Relaxed structures from a DFT study of an N vacancy near the interface of Si3N4 on the polar faces of GaN

They can include metastable forms and reference structures, such as a clean host or a free molecule. Learned potentials proposed many of the starting structures, and made any amorphous part.

A periodic cell (Ga75H21N145Si50, charge -2, net moment 1 μB), relaxed in r2SCAN:
291
Lattice="11.4786 0 0 -0.4415 11.4701 0 -0.2932 -0.2245 23.9293" pbc="T T T"
H 7.261 10.366 0.041
N 10.204 1.244 0.439
N 0.055 6.631 0.514
N 9.209 4.412 0.675
N 7.032 1.968 0.798
N 0.792 3.574 0.832
N 6.156 4.976 0.761
N 2.211 8.877 0.824
N 10.583 9.647 0.777
N 4.395 11.114 0.824
N 1.725 0.444 0.857
N 3.864 2.715 0.851
N 3.084 5.779 0.852
N 8.34 7.364 0.918
N 5.305 8.084 0.892
N 7.482 10.418 1.029
Ga 8.775 2.506 1.254
Ga 1.846 7.116 1.29
Ga 10.18 7.855 1.338
Ga 0.94 10.144 1.328
Ga 9.294 10.976 1.325
Ga 0.446 1.679 1.368
Ga 5.722 3.167 1.414
Ga 10.986 4.896 1.409
Ga 4.771 6.277 1.409
Ga 6.592 0.279 1.492
Ga 3.417 0.885 1.461
Ga 2.61 4.104 1.468
Ga 7.872 5.571 1.451
Ga 7.029 8.63 1.549
Ga 3.89 9.328 1.453
N 0.381 1.754 3.341
N 8.823 2.513 3.269
N 10.989 4.839 3.33
N 1.716 7.079 3.344
N 10.134 7.853 3.302
N 9.254 10.947 3.304
N 6.573 0.21 3.432
N 3.506 0.952 3.413
N 5.68 3.264 3.37
N 2.595 4.005 3.408
N 7.898 5.556 3.371
N 4.84 6.322 3.38
N 3.957 9.375 3.415
N 0.835 10.141 3.363
N 7.034 8.619 3.457
Ga 1.706 0.449 3.976
Ga 10.119 1.244 3.991
Ga 7.043 2.008 3.971
Ga 3.923 2.736 4.025
Ga 0.825 3.519 3.993
Ga 9.237 4.277 3.975
Ga 6.123 5.038 4.013
Ga 3.04 5.819 3.971
Ga -0.017 6.61 4.001
Ga 8.382 7.343 4.005
Ga 5.254 8.095 4.045
Ga 2.151 8.866 3.966
Ga 10.57 9.655 3.967
Ga 7.493 10.429 4.008
Ga 4.373 11.153 4.054
N 7.026 1.995 5.94
N 9.232 4.279 5.93
N 3.04 5.807 5.945
N 8.36 7.346 5.95
N 2.149 8.878 5.949
N 10.545 9.649 5.936
N 1.706 0.466 5.959
N 10.11 1.229 5.957
N 3.919 2.749 5.979
N 0.826 3.517 5.952
N 6.132 5.036 5.958
N -0.051 6.585 5.956
N 5.247 8.097 5.988
N 7.474 10.416 5.962
N 4.362 11.166 6.005
Ga 6.578 0.211 6.594
Ga 3.461 0.969 6.615
Ga 0.397 1.735 6.618
Ga 8.782 2.497 6.584
Ga 5.688 3.249 6.59
Ga 2.592 4.03 6.593
Ga 10.996 4.796 6.583
Ga 7.901 5.558 6.555
Ga 4.798 6.305 6.589
Ga 1.728 7.095 6.574
Ga 10.12 7.88 6.59
Ga 7.02 8.626 6.569
Ga 3.906 9.372 6.594
Ga 0.831 10.152 6.601
Ga 9.236 10.913 6.605
N 8.765 2.498 8.54
N 5.673 3.241 8.545
N 10.999 4.793 8.541
N 7.886 5.568 8.496
N 4.793 6.292 8.542
N 1.723 7.092 8.527
N 10.114 7.905 8.545
N 7.002 8.628 8.517
N 3.897 9.359 8.544
N 6.556 0.196 8.56
N 3.453 0.973 8.579
N 0.396 1.731 8.597
N 2.584 4.021 8.558
N 0.827 10.155 8.587
N 9.223 10.912 8.569
Ga 9.21 4.302 9.117
Ga 6.132 5.023 9.146
Ga -0.049 6.605 9.128
Ga 8.34 7.357 9.111
Ga 5.238 8.087 9.13
Ga 10.094 1.228 9.191
Ga 6.997 1.979 9.184
Ga 3.904 2.755 9.212
Ga 0.838 3.516 9.234
Ga 3.016 5.805 9.188
Ga 2.138 8.862 9.211
Ga 7.452 10.397 9.178
Ga 4.326 11.142 9.162
Ga 1.713 0.447 9.279
Ga 10.556 9.68 9.274
N 9.192 4.337 11.044
N 8.338 7.377 11.03
N 10.062 1.239 11.135
N 6.137 4.99 11.098
N 3 5.801 11.14
N -0.066 6.634 11.053
N 5.238 8.048 11.071
N 7.431 10.389 11.149
N 4.275 11.093 11.108
N 6.987 1.956 11.158
N 3.899 2.762 11.178
N 0.825 3.527 11.237
N 2.142 8.831 11.176
N 1.725 0.435 11.288
N 10.558 9.74 11.316
Ga 10.954 4.865 11.635
Ga 6.48 0.144 11.707
Ga 8.768 2.559 11.685
Ga 7.866 5.621 11.695
Ga 4.792 6.252 11.693
Ga 10.084 7.901 11.721
Ga 6.989 8.587 11.694
Ga 3.924 9.281 11.745
Ga 3.505 0.97 11.838
Ga 5.674 3.229 11.778
Ga 1.668 7.051 11.805
Ga 0.345 1.714 11.851
Ga 2.595 4.054 11.916
Ga 9.127 10.992 11.865
Ga 0.924 10.102 12.008
H 0.182 1.547 13.391
N 6.077 -0.074 13.529
H 3.951 1.189 13.487
N 8.915 2.941 13.539
N 10.768 5.186 13.57
N 8.054 5.761 13.616
N 4.984 6.098 13.594
N 9.965 7.805 13.623
N 6.951 8.267 13.584
N 1.377 7.115 13.732
N 4.032 8.665 13.746
N 5.565 3.156 13.848
N 2.932 4.261 13.796
N 8.981 -0.01 13.944
H -0.039 4.525 13.988
N 1.562 9.8 13.966
H 6.532 3.382 14.101
Si 9.122 4.56 14.064
Si 8.363 7.401 14.13
H 4.236 9.606 14.12
Si -0.246 6.82 14.243
Si 5.464 7.602 14.189
Si 4.54 4.641 14.344
H 0.42 2.659 14.425
Si 5.478 1.281 14.491
Si 2.36 8.317 14.484
H 9.289 10.967 14.482
Si 6.916 11.165 14.623
Si 8.773 1.703 14.697
N 0.528 3.385 15.141
N 7.181 1.363 15.241
Si 0.87 10.579 15.245
Si 2.154 3.887 15.259
N 1.495 0.787 15.496
N 10.642 10.636 15.637
N 9.173 4.316 15.732
N 3.338 2.712 15.843
N 8.409 7.815 15.84
N 4.599 0.412 15.886
N 10.054 1.825 15.882
N 5.647 7.631 15.903
N 6.548 10.153 15.931
N -0.419 6.752 15.988
N 4.682 4.816 16.081
Si -0.142 0.793 16.245
Si 10.581 3.441 16.151
N 2.764 8.012 16.177
Si 2.991 1.149 16.274
H 9.015 5.1 16.351
N 1.939 5.228 16.397
Si 6.991 8.563 16.443
Si 9.758 7.533 16.85
Si 4.335 7.907 16.909
N 1.235 9.994 16.893
Si 5.208 10.841 16.902
H 6.377 2.015 17.027
Si 4.516 3.321 16.959
Si 0.478 5.727 17.128
Si 3.43 5.369 17.214
Si -0.421 10.182 17.265
N 4.196 9.557 17.531
N 11.051 4.181 17.591
Si 2.464 9.146 17.606
N 5.673 2.346 17.695
H 6.786 6.02 17.839
N 10.199 8.895 17.841
N 2.579 1.309 17.928
N -0.187 0.306 17.958
N 9.373 6.393 18.058
N 4.044 6.678 18.116
N 6.761 0.102 18.155
N 3.484 3.964 18.195
N 7.014 8.74 18.163
H 2.018 0.573 18.332
N 0.588 6.735 18.547
H 8.687 2.124 18.72
Si 7.906 5.972 18.792
Si 2.673 2.687 18.937
Si 7.269 10.35 18.86
Si 10.043 3.859 19.032
Si 5.863 1.283 19.143
N 9.624 2.184 19.107
N 8.341 4.408 19.333
Si 10.56 6.479 19.34
N 2.064 8.835 19.346
Si 10.337 0.653 19.388
N 8.87 10.683 19.409
Si 9.927 9.258 19.509
Si 6.452 8.098 19.754
Si 4.261 6.261 19.852
Si 1.577 7.236 19.923
N 5 -0.087 20.006
N 1.308 2.983 19.965
N 10.928 4.943 20.044
N 3.825 2.235 20.112
N 5.408 4.869 20.166
N 7.477 6.838 20.25
N 9.857 7.742 20.24
N 2.54 5.83 20.253
N -0.253 9.97 20.312
N 6.398 2.458 20.354
Si 7.105 4.024 20.439
N 4.868 7.886 20.35
N 6.642 9.731 20.351
N 2.152 0.232 20.546
Si 1.425 9.993 20.53
Si 1.116 4.619 20.6
Si 3.773 0.679 20.835
Si 4.888 3.333 20.758
Si 4.882 9.835 20.956
H -0.605 10.686 20.962
N 10.993 0.931 21.115
Si 1.142 1.551 21.064
Si 8.716 7.338 21.446
N 0.627 7.315 21.471
H 0.081 8.171 21.452
H 1.777 9.483 21.851
Si 7.406 10.1 21.917
N 8.453 0.301 22.115
N 7.371 4.278 22.17
N 0.786 4.816 22.303
N 9.555 6.002 22.333
N 8.324 8.741 22.285
N 4.524 3.602 22.414
H 7.644 0.781 22.527
N 4.087 0.901 22.498
Si 9.857 1.271 22.506
N 1.691 2.279 22.534
N 10.15 3.037 22.514
H 5.495 6.087 22.549
N 5.761 10.209 22.52
Si -0.156 6.223 22.641
Si 8.983 4.383 22.833
Si 5.795 4.698 22.949
Si 0.406 3.347 23.047
Si 4.235 10.831 23.011
Si 3.437 2.379 23.07
H 10.215 9.4 23.686
H 7.996 7.282 23.837
H 5.033 7.9 23.801

A periodic cell (Ga75H21N145Si50, charge +1), relaxed in r2SCAN:
291
Lattice="11.4786 0 0 -0.4415 11.4701 0 -0.2932 -0.2245 23.9293" pbc="T T T"
H 7.33 10.376 0.075
N 10.193 1.232 0.449
N 0.063 6.634 0.51
N 9.199 4.409 0.693
N 6.132 4.955 0.741
N 7.014 1.925 0.765
N 3.863 2.711 0.833
N 0.781 3.577 0.849
N 3.086 5.786 0.835
N 2.237 8.899 0.812
N 10.598 9.646 0.788
N 1.736 0.453 0.874
N 8.34 7.358 0.926
N 5.314 8.093 0.914
N 4.437 11.198 0.951
N 7.495 10.415 1.067
Ga 8.773 2.506 1.257
Ga 1.856 7.132 1.288
Ga 10.185 7.853 1.344
Ga 0.444 1.683 1.385
Ga 5.716 3.157 1.423
Ga 10.985 4.907 1.424
Ga 4.764 6.279 1.421
Ga 0.957 10.15 1.35
Ga 9.321 10.968 1.361
Ga 3.384 0.932 1.547
Ga 2.602 4.121 1.472
Ga 7.855 5.568 1.453
Ga 3.901 9.33 1.481
Ga 6.674 0.291 1.644
Ga 7.04 8.618 1.582
N 8.811 2.513 3.265
N 10.988 4.847 3.338
N 1.721 7.092 3.339
N 10.136 7.858 3.306
N 9.261 10.95 3.327
N 0.377 1.759 3.353
N 5.685 3.261 3.369
N 2.598 4.013 3.407
N 7.891 5.558 3.37
N 4.84 6.329 3.384
N 3.965 9.391 3.429
N 0.842 10.15 3.375
N 6.596 0.218 3.523
N 3.503 0.968 3.463
N 7.041 8.625 3.48
Ga 1.696 0.455 4.012
Ga 10.118 1.251 4.009
Ga 7.048 2.032 4.028
Ga 0.826 3.527 4.002
Ga 9.235 4.284 3.977
Ga 6.121 5.045 4.022
Ga 3.039 5.83 3.98
Ga -0.012 6.62 4.009
Ga 8.388 7.342 4.018
Ga 2.155 8.874 3.985
Ga 10.581 9.655 3.985
Ga 3.924 2.757 4.055
Ga 5.257 8.1 4.064
Ga 7.516 10.418 4.063
Ga 4.37 11.161 4.095
N 9.23 4.286 5.929
N 3.038 5.819 5.948
N 10.548 9.658 5.947
N 1.703 0.475 5.982
N 10.107 1.24 5.969
N 7.026 2.011 5.972
N 3.92 2.763 5.996
N 0.825 3.526 5.957
N 6.13 5.044 5.961
N -0.051 6.597 5.96
N 8.363 7.353 5.957
N 5.248 8.107 5.998
N 2.15 8.89 5.96
N 7.481 10.421 5.998
N 4.362 11.177 6.031
Ga 6.579 0.22 6.617
Ga 3.46 0.982 6.634
Ga 0.396 1.748 6.632
Ga 8.786 2.511 6.606
Ga 5.686 3.266 6.613
Ga 2.589 4.044 6.603
Ga 10.995 4.807 6.585
Ga 7.9 5.566 6.56
Ga 4.797 6.314 6.597
Ga 1.727 7.106 6.581
Ga 10.12 7.89 6.602
Ga 7.022 8.628 6.587
Ga 3.907 9.38 6.611
Ga 0.831 10.16 6.62
Ga 9.244 10.922 6.627
N 10.995 4.806 8.539
N 7.885 5.582 8.497
N 4.793 6.305 8.545
N 1.719 7.105 8.528
N 7.004 8.639 8.527
N 6.556 0.208 8.575
N 3.452 0.985 8.592
N 0.395 1.742 8.607
N 8.765 2.511 8.554
N 5.672 3.253 8.559
N 2.58 4.034 8.561
N 10.113 7.92 8.553
N 3.897 9.372 8.554
N 0.825 10.166 8.6
N 9.225 10.924 8.584
Ga 9.208 4.319 9.123
Ga -0.051 6.617 9.131
Ga 8.34 7.369 9.122
Ga 5.239 8.1 9.133
Ga 10.093 1.24 9.201
Ga 6.996 1.991 9.196
Ga 3.9 2.771 9.216
Ga 0.833 3.531 9.235
Ga 6.134 5.037 9.15
Ga 3.014 5.819 9.184
Ga 2.138 8.872 9.215
Ga 7.452 10.408 9.187
Ga 4.325 11.154 9.172
Ga 1.712 0.458 9.286
Ga 10.554 9.691 9.284
N 9.185 4.356 11.045
N 8.336 7.395 11.039
N 10.059 1.254 11.142
N 6.135 5.007 11.098
N 2.996 5.818 11.13
N -0.073 6.651 11.053
N 5.241 8.072 11.07
N 4.275 11.108 11.118
N 6.981 1.968 11.167
N 3.891 2.779 11.179
N 0.814 3.541 11.232
N 2.139 8.844 11.173
N 7.429 10.405 11.155
N 1.724 0.448 11.292
N 10.553 9.757 11.323
Ga 10.945 4.881 11.635
Ga 6.48 0.155 11.72
Ga 8.764 2.578 11.681
Ga 7.86 5.641 11.703
Ga 4.789 6.277 11.672
Ga 10.08 7.914 11.732
Ga 6.99 8.606 11.701
Ga 3.92 9.294 11.742
Ga 3.504 0.987 11.825
Ga 5.669 3.246 11.769
Ga 1.663 7.061 11.799
Ga 0.342 1.731 11.853
Ga 2.582 4.074 11.899
Ga 9.12 11.009 11.861
Ga 0.924 10.111 12.001
H 0.183 1.544 13.389
N 6.07 -0.063 13.549
H 3.936 1.196 13.47
N 8.91 2.965 13.53
N 10.758 5.202 13.565
N 8.044 5.791 13.626
N 4.986 6.141 13.566
N 9.965 7.827 13.635
N 6.958 8.32 13.602
N 1.373 7.118 13.723
N 4.029 8.69 13.741
N 5.547 3.178 13.846
N 2.906 4.3 13.777
N 8.969 0 13.94
N 1.559 9.808 13.944
H -0.05 4.538 13.98
H 6.513 3.417 14.095
Si 9.112 4.583 14.061
Si 8.362 7.43 14.144
H 4.22 9.634 14.11
Si -0.248 6.829 14.24
Si 5.467 7.637 14.18
Si 4.51 4.696 14.297
H 0.413 2.673 14.402
Si 5.484 1.309 14.481
Si 2.358 8.317 14.465
H 9.281 10.981 14.478
Si 6.909 11.184 14.646
Si 8.775 1.72 14.672
N 0.522 3.39 15.129
N 7.184 1.394 15.242
Si 2.144 3.905 15.243
Si 0.852 10.582 15.217
N 1.475 0.794 15.469
N 10.625 10.637 15.62
N 9.165 4.325 15.729
N 3.349 2.73 15.804
N 4.597 0.464 15.896
N 10.035 1.829 15.879
N 5.657 7.677 15.898
N 8.409 7.85 15.863
N 4.637 4.896 16.022
N -0.419 6.748 15.985
N 6.559 10.24 16.029
Si 10.572 3.443 16.133
Si -0.162 0.792 16.226
Si 2.972 1.168 16.226
N 2.761 7.969 16.16
H 9.027 5.116 16.342
N 1.925 5.193 16.437
Si 6.991 8.611 16.452
H 6.569 2.194 16.759
Si 4.572 3.387 16.83
N 1.223 9.981 16.85
Si 9.774 7.549 16.852
Si 4.333 7.9 16.896
Si 5.125 10.857 16.925
Si 0.453 5.702 17.129
Si 3.424 5.366 17.216
Si -0.424 10.178 17.245
N 5.918 2.6 17.463
N 4.156 9.547 17.507
N 11.038 4.157 17.587
Si 2.427 9.098 17.559
H 6.809 6.028 17.808
N 10.203 8.902 17.849
N -0.202 0.297 17.943
N 2.552 1.274 17.88
N 9.405 6.404 18.061
N 4.079 6.656 18.122
H 1.849 0.626 18.21
N 3.598 3.917 18.177
N 6.967 8.794 18.185
H 8.938 2.09 18.34
N 6.477 0.135 18.368
N 0.573 6.678 18.549
Si 7.945 5.96 18.744
Si 5.972 1.704 18.916
Si 2.802 2.606 18.887
Si 7.188 10.403 18.929
Si 10.061 3.841 19.035
N 9.631 2.162 19.086
N 2.026 8.737 19.246
N 8.385 4.428 19.335
Si 10.338 0.635 19.395
Si 10.57 6.451 19.372
N 8.829 10.681 19.442
Si 9.987 9.267 19.52
Si 6.501 8.045 19.712
N 4.236 1.927 19.809
Si 4.257 6.177 19.833
Si 1.568 7.207 19.883
N 1.573 2.989 20.04
N 10.978 4.885 20.055
N 5.421 4.819 20.168
N 2.557 5.805 20.236
N 7.5 6.793 20.224
N -0.13 9.98 20.24
N 6.553 2.511 20.317
N 9.868 7.75 20.267
N 4.919 7.766 20.394
N 6.568 9.694 20.391
Si 1.657 10.018 20.436
N 3.71 10.427 20.384
N 2.107 0.329 20.524
Si 7.159 4.119 20.46
Si 1.195 4.612 20.609
Si 4.983 3.237 20.724
Si 3.762 0.504 20.772
Si 4.888 9.439 20.947
H -0.459 10.629 20.957
N 10.957 0.961 21.113
Si 1.121 1.572 21.076
Si 8.721 7.312 21.45
H 0.168 8.185 21.449
N 0.654 7.291 21.457
H 1.819 9.491 21.803
Si 7.336 10.043 21.948
N 8.373 0.227 22.199
N 7.356 4.317 22.192
N 4.504 3.5 22.341
N 0.805 4.795 22.309
N 9.565 5.987 22.33
N 8.223 8.682 22.303
N 4.099 0.865 22.432
Si 9.826 1.249 22.523
N 10.123 3.025 22.536
H 5.367 6.038 22.526
N 5.515 10.054 22.513
N 1.66 2.245 22.576
Si -0.135 6.212 22.634
H 7.611 0.747 22.654
Si 8.979 4.384 22.858
Si 5.751 4.676 22.933
Si 3.38 2.354 23.067
Si 0.387 3.343 23.067
Si 4.486 11.153 23.263
H 10.256 9.417 23.697
H 7.985 7.288 23.847
H 5.048 7.91 23.826

A periodic cell (Ga75H21N145Si50, charge -1), relaxed in r2SCAN:
291
Lattice="11.4786 0 0 -0.4415 11.4701 0 -0.2932 -0.2245 23.9293" pbc="T T T"
H 7.231 10.367 0.079
N 10.203 1.246 0.458
N 0.057 6.624 0.514
N 9.209 4.417 0.695
N 7.045 1.966 0.818
N 3.876 2.675 0.838
N 6.131 4.952 0.754
N 10.577 9.647 0.794
N 1.729 0.438 0.905
N 0.793 3.571 0.85
N 3.081 5.765 0.868
N 8.329 7.361 0.926
N 5.297 8.076 0.935
N 2.195 8.863 0.907
N 4.402 11.134 0.94
N 7.479 10.42 1.062
Ga 8.784 2.507 1.266
Ga 1.839 7.098 1.31
Ga 10.174 7.851 1.335
Ga 9.288 10.977 1.335
Ga 0.444 1.677 1.381
Ga 5.72 3.146 1.423
Ga 10.991 4.897 1.417
Ga 7.854 5.566 1.446
Ga 4.764 6.27 1.419
Ga 0.93 10.139 1.358
Ga 6.592 0.285 1.526
Ga 3.416 0.875 1.521
Ga 2.621 4.078 1.458
Ga 3.88 9.324 1.498
Ga 7.024 8.631 1.567
N 8.822 2.514 3.288
N 10.986 4.839 3.341
N 10.129 7.851 3.309
N 9.251 10.948 3.323
N 0.375 1.755 3.36
N 5.676 3.259 3.383
N 2.598 3.996 3.41
N 7.889 5.554 3.373
N 4.836 6.317 3.395
N 1.711 7.068 3.37
N 0.825 10.143 3.397
N 6.578 0.215 3.471
N 3.498 0.954 3.464
N 7.032 8.618 3.479
N 3.953 9.371 3.462
Ga 1.695 0.45 3.998
Ga 10.116 1.244 4.004
Ga 7.043 2.011 3.987
Ga 3.921 2.738 4.045
Ga 0.825 3.52 3.996
Ga 9.233 4.28 3.976
Ga 6.118 5.035 4.018
Ga 3.037 5.81 3.975
Ga -0.025 6.61 4.011
Ga 8.377 7.341 4.007
Ga 2.143 8.862 3.975
Ga 10.561 9.653 3.978
Ga 7.492 10.43 4.022
Ga 5.252 8.09 4.061
Ga 4.374 11.153 4.074
N 9.226 4.284 5.936
N 1.698 0.47 5.984
N 10.104 1.234 5.974
N 7.022 2.002 5.958
N 3.915 2.755 5.999
N 0.82 3.521 5.96
N 6.128 5.038 5.966
N 3.035 5.809 5.955
N -0.061 6.59 5.969
N 8.357 7.349 5.957
N 5.244 8.098 6.005
N 2.14 8.882 5.966
N 10.537 9.653 5.951
N 7.472 10.42 5.98
N 4.358 11.171 6.028
Ga 6.574 0.216 6.601
Ga 3.456 0.973 6.624
Ga 0.392 1.742 6.626
Ga 8.777 2.505 6.591
Ga 5.684 3.255 6.598
Ga 2.586 4.035 6.598
Ga 10.99 4.801 6.585
Ga 7.895 5.563 6.556
Ga 4.794 6.307 6.592
Ga 1.722 7.098 6.574
Ga 10.112 7.885 6.598
Ga 7.018 8.629 6.573
Ga 3.9 9.375 6.597
Ga 0.823 10.155 6.609
Ga 9.231 10.918 6.615
N 8.76 2.508 8.549
N 10.991 4.802 8.543
N 7.88 5.58 8.497
N 4.789 6.3 8.546
N 1.714 7.1 8.528
N 7 8.638 8.522
N 3.892 9.369 8.549
N 6.551 0.205 8.57
N 3.448 0.98 8.59
N 0.39 1.739 8.608
N 5.668 3.249 8.553
N 2.576 4.029 8.562
N 10.107 7.917 8.554
N 0.818 10.162 8.598
N 9.219 10.92 8.58
Ga 9.203 4.315 9.118
Ga 6.129 5.032 9.146
Ga -0.056 6.614 9.128
Ga 8.334 7.367 9.117
Ga 5.234 8.098 9.124
Ga 10.087 1.237 9.194
Ga 6.991 1.987 9.188
Ga 3.896 2.765 9.211
Ga 0.83 3.527 9.233
Ga 3.01 5.815 9.181
Ga 2.134 8.869 9.208
Ga 7.447 10.407 9.182
Ga 4.321 11.15 9.167
Ga 1.709 0.454 9.282
Ga 10.548 9.69 9.28
N 9.181 4.357 11.041
N 8.332 7.394 11.035
N 10.054 1.253 11.137
N 6.131 5.004 11.097
N 2.993 5.818 11.129
N -0.077 6.649 11.052
N 5.237 8.071 11.064
N 4.271 11.107 11.113
N 6.977 1.968 11.161
N 3.886 2.777 11.175
N 0.812 3.541 11.232
N 2.136 8.842 11.168
N 7.424 10.405 11.152
N 1.718 0.445 11.286
N 10.548 9.756 11.322
Ga 10.942 4.88 11.635
Ga 6.474 0.157 11.718
Ga 8.76 2.579 11.676
Ga 7.856 5.641 11.704
Ga 4.786 6.278 11.671
Ga 10.075 7.913 11.732
Ga 6.986 8.604 11.697
Ga 3.917 9.293 11.741
Ga 3.497 0.984 11.837
Ga 0.338 1.728 11.849
Ga 5.663 3.243 11.768
Ga 1.659 7.061 11.798
Ga 2.581 4.073 11.902
Ga 9.115 11.009 11.866
Ga 0.923 10.109 12.004
H 0.177 1.549 13.385
N 6.075 -0.045 13.548
H 3.893 1.18 13.453
N 8.905 2.969 13.523
N 10.754 5.204 13.563
N 8.042 5.795 13.625
N 4.989 6.144 13.563
N 9.96 7.828 13.633
N 6.956 8.32 13.592
N 1.368 7.121 13.719
N 4.029 8.691 13.735
N 5.547 3.177 13.845
N 2.905 4.312 13.775
N 8.977 -0.002 13.931
N 1.56 9.806 13.938
H -0.054 4.541 13.983
H 6.514 3.42 14.085
Si 9.11 4.586 14.063
H 4.215 9.633 14.114
Si -0.252 6.832 14.243
Si 8.357 7.437 14.153
Si 5.469 7.641 14.185
Si 4.508 4.703 14.303
H 0.421 2.684 14.41
Si 5.513 1.319 14.505
Si 2.359 8.314 14.468
H 9.292 10.986 14.477
Si 6.917 11.181 14.646
Si 8.787 1.722 14.666
N 0.525 3.406 15.129
N 7.201 1.396 15.24
Si 0.858 10.59 15.212
Si 2.149 3.919 15.251
N 1.489 0.803 15.451
N 10.633 10.65 15.607
N 9.162 4.326 15.728
N 3.357 2.743 15.793
N 4.612 0.484 15.891
N 10.05 1.838 15.856
N 5.661 7.678 15.894
N 8.402 7.858 15.864
N 4.637 4.906 16.022
N -0.424 6.749 15.981
N 6.561 10.239 16.018
Si 10.573 3.45 16.139
Si -0.15 0.802 16.222
Si 2.981 1.182 16.219
N 2.763 7.957 16.151
H 9.013 5.109 16.351
N 1.931 5.202 16.442
Si 6.985 8.617 16.482
H 6.58 2.215 16.779
Si 4.573 3.398 16.835
N 1.227 9.986 16.836
Si 9.77 7.555 16.855
Si 4.341 7.9 16.901
Si 5.141 10.869 16.937
Si 0.455 5.708 17.133
Si 3.429 5.377 17.235
Si -0.421 10.193 17.244
N 5.918 2.612 17.468
Si 2.433 9.101 17.544
N 4.15 9.558 17.455
N 11.036 4.167 17.587
H 6.81 6.036 17.823
N 10.2 8.913 17.831
N -0.2 0.318 17.923
N 2.56 1.303 17.862
N 9.398 6.412 18.059
N 4.093 6.665 18.132
H 1.927 0.612 18.238
N 3.6 3.923 18.172
N 6.925 8.803 18.203
N 6.488 0.151 18.354
H 8.85 2.11 18.453
N 0.573 6.686 18.541
Si 7.932 6.004 18.774
Si 5.961 1.706 18.928
Si 2.823 2.609 18.904
Si 10.057 3.856 19.045
Si 7.163 10.401 18.98
N 9.638 2.178 19.095
N 2.04 8.728 19.209
Si 10.348 0.64 19.396
N 8.39 4.463 19.352
Si 10.572 6.46 19.367
N 8.835 10.693 19.42
Si 9.991 9.284 19.51
N 4.255 1.939 19.807
Si 6.437 8.105 19.787
Si 4.266 6.199 19.873
Si 1.574 7.218 19.88
N 1.589 3.004 20.041
N 10.989 4.896 20.052
N 5.421 4.817 20.184
N 2.554 5.81 20.226
N 7.488 6.845 20.238
N -0.102 10.008 20.165
N 6.574 2.52 20.309
N 9.885 7.761 20.251
N 3.766 10.449 20.255
N 6.561 9.712 20.426
Si 1.72 10.049 20.375
N 2.133 0.356 20.465
Si 7.16 4.131 20.469
N 4.88 7.758 20.471
Si 1.208 4.62 20.61
Si 5 3.227 20.743
Si 3.799 0.485 20.786
H -0.412 10.632 20.91
N 10.985 0.976 21.101
Si 1.151 1.57 21.07
Si 4.723 9.424 21.23
Si 8.736 7.354 21.449
N 0.665 7.303 21.457
H 0.194 8.204 21.457
H 1.821 9.504 21.732
Si 7.355 10.077 21.96
N 8.431 0.28 22.16
N 7.368 4.321 22.201
N 0.821 4.802 22.31
N 9.576 5.999 22.324
N 8.312 8.729 22.307
N 4.108 0.777 22.444
N 4.527 3.465 22.36
Si 9.844 1.272 22.504
N 10.148 3.043 22.538
H 5.359 6.014 22.539
H 7.644 0.758 22.617
N 1.678 2.232 22.577
Si -0.13 6.216 22.628
N 5.719 10.095 22.612
Si 8.994 4.394 22.855
Si 5.754 4.655 22.943
Si 3.438 2.246 23.062
Si 0.417 3.34 23.062
Si 4.128 10.636 23.135
H 10.217 9.407 23.703
H 7.982 7.3 23.845
H 5.002 7.927 23.846
